DFT results

Task: estimate the SevenNet-l3i5 (machine-learned potential) result for the $\mathrm{C_{N}}$ defect in alpha-Zr$_2$N$_2$S (1 of 12 replaced).
Answer: ΔE$_{sub}$ 3.03 eV